Calculated properties

Formula & Functional & Remark & Static dielectric constant \\
\hline
glassy Si0.63B0.24Al0.13OxNy (N/(N+O) = 0.63) & r²SCAN & a learned potential made the glass & 6.75 \\
glassy ZrO2-HfO2-PbO (27 mol% HfO2 and 26 mol% PbO, balance ZrO2) & r²SCAN & a learned potential made the glass & 22.2 \\
glassy Ta2O5-ZrO2 (43.9 mol% Ta2O5, balance ZrO2) & r²SCAN & a learned potential made the glass & 20.5 \\
amorphous Ge25As24Te51 & r²SCAN & a learned potential made the glass & 23.4 \\
amorphous Sb38In5Se57 & r²SCAN & a learned potential made the glass & 32.1 \\
glassy Se37Ge33Te30 & r²SCAN & a learned potential made the glass & 15.0 \\
amorphous Ge24In19Te57 & r²SCAN & a learned potential made the glass & 26.4 \\
amorphous Al70Zr24Si6 oxynitride with 50% N & r²SCAN & a learned potential made the glass & 14.4 \\
glassy Al2O3-B2O3-SiO2-Y2O3 (27.8 mol% Al2O3, 21.4 mol% B2O3 and 9.5 mol% Y2O3, balance SiO2) & r²SCAN & a learned potential made the glass & 6.92 \\
amorphous Ta87Ti13 oxide & r²SCAN & a learned potential made the glass & 22.2 \\
glassy HfO2-ZnO (31 mol% ZnO, balance HfO2) & r²SCAN & a learned potential made the glass & 18.2 \\
glassy Ta2O5-Lu2O3-HfO2 (29.1 mol% HfO2 and 28.2 mol% Lu2O3, balance Ta2O5) & r²SCAN & a learned potential made the glass & 18.1 \\